First-principles data

fluorite-type silicon(IV) oxide by PET-OMat-S (machine-learned potential) -> energy difference ΔE with respect to the P212121 phase 1263 meV per atom